Compound & System & Functional & Remark & N 1s core-level binding energy (CLBE, from the surface's pre-adsorption vacuum level, aligned to one measured peak) [eV] & N 1s core-level shift with respect to the substrate line [eV] \\
\hline
β-Si$_3$N$_4$(0001) (6.0 NH$_2$/nm², 6.0 NH/nm²) & surface N atom (bonded to 2 H and Si, and to Cl of the adsorbate; level with the adsorbate-free surface's top heavy atom) beside intact adsorbed ClF3, coverage 0.67 per nm² & PBEsol ΔSCF on r2SCAN+rVV10 geometries & its lab check passed, but had no case like this; at best metastable, as a reacted form is lower & 403.48 & 2.93 \\